| Compound | Symmetry | Case | Functional | Remark | Density of states within about 0.4 eV of the Fermi level [states/eV per atom] |
|---|---|---|---|---|---|
| Ir3 Si1 | I4/mcm | iridium-site bismuth (12-fold site), 1 in 24 | SCAN+rVV10 | - | 0.427 |
| Sc2Hf2Co3 | R-3m | Nb substituting for Sc, 1 in 8 | HSE06 | - | 0.266 |
| Ga3 Ni1 Rh2 | P4/mmm | - | HSE06 | - | 0.293 |
| Hf3 N4 Zr1 | P63/mmc | hafnium-site bismuth (site 1 of 2), 16.7% Bi | r2SCAN | - | 0.200 |
| N2 Sc1 Zr1 | R-3m | - | LDA | - | 0.234 |
| Al1 Mo4 W1 | C2/m | - | HSE06 | - | 0.411 |
| YbPd5 | P6/mmm | - | r2SCAN | doubtful: two programs disagree under PBEsol | 0.776 |
| Ti5In2Sb | I4/mmm | neutral Sb-on-In antisite, 32-atom cell | r²SCAN+SOC | - | 0.750 |
| Ba2 Pt5 Si1 | I4mm | silicon-site indium, 1 in 4 | HSE06 | - | 0.294 |
| MgZrAl | P-62m | Zn substituting for Al (next to 2 Al, 3 Mg and 6 Zr), 1 in 9 | LDA | - | 0.605 |
| zirconium digermanide (ZrGe2) | P6222 | - | PBEsol | - | 0.435 |
| Nb4AlC3 MAX phase | - | carbon-site oxygen (site 1 of 2), 16.7% O | MVS | - | 0.367 |
| Ge1 Mo2 Si9 W3 | Fmm2 | neutral missing tungsten atom (next to 10 Si), 45-atom cell | r²SCAN+rVV10 | - | 0.121 |
| La2 O2 Zn1 | I4/mmm | - | PBEsol | - | 0.572 |
| C3 Cu2 S3 | P-1 | copper-site bismuth (site 1 of 3), 12.5% Bi | HSE06 | - | 0.115 |
| Sr2IrGa2 | C2/m | - | HSE06 | - | 0.534 |